Compound & Symmetry & Functional & K$_{0}$ [GPa] \\
\hline
Mn2Co3Al & P-3m1 & r²SCAN & 201 \\
TmNb$_{2}$Al$_{4}$ intermetallic & I4/mmm & r2SCAN+rVV10 & 124 \\
Al$_{8}$C$_{3}$N$_{4}$ & R$\bar{3}$m & r²SCAN & 184 \\
Li$_{3}$In$_{2}$ intermetallic & R$\bar{3}$m & r²SCAN & 34 \\
S$_{2}$Ta$_{3}$Te$_{4}$ & C2/m & r2SCAN+D4 & 30 \\
Ca$_{8}$Fe$_{8}$La$_{8}$Mn$_{7}$O$_{48}$Si & P1 & r2SCAN+U & 188 \\
calcium gallium nitride (Ca$_{6}$GaN$_{5}$) & P6$_{3}$/mcm & r²SCAN & 79 \\
indium tungsten oxide (InWO$_{4}$) & P2/c & r²SCAN & 137 \\
manganese iron silicide (MnFe$_{3}$Si$_{4}$) & R3 & GGA-PBEsol & 238 \\
lutetium palladium germanide (LuPd$_{2}$Ge) & Pnma & r²SCAN & 134 \\
Pr$_{4}$OsAg intermetallic & F$\bar{4}$3m & r2SCAN+rVV10 & 59 \\
ScTi3N4 & Cmmm & r²SCAN & 274 \\
W2B & I4/mcm & GGA-PBEsol & 349 \\
neptunium copper germanide (NpCuGe) & P6$_{3}$/mmc & r²SCAN & 88 \\
stannite CdCu$_{2}$GeSe$_{4}$ & - & r2SCAN+rVV10 & 68 \\
UCo$_{3}$ intermetallic & R$\bar{3}$m & r²SCAN & 140 \\
platinum tin silicide (Pt$_{2}$SnSi$_{2}$) & P6$_{3}$/mmc & r²SCAN & 156 \\
La$_{4}$Bi$_{3}$ intermetallic & I$\bar{4}$3d & r²SCAN & 51 \\
titanium tin carbide (Ti$_{3}$SnC) & Cmcm & r²SCAN & 140 \\
IrCu48Sn15 & Fmm2 & r²SCAN & 125 \\
TaMo$_{5}$ intermetallic & C2/m & r²SCAN & 263 \\
B$_{2}$LiMnO$_{5}$ & P2$_{1}$/c & r2SCAN+U & 66 \\
BaRuP & P4/nmm & r2SCAN+rVV10 & 41 \\
C15 HfW$_{2}$ & - & r²SCAN & 232 \\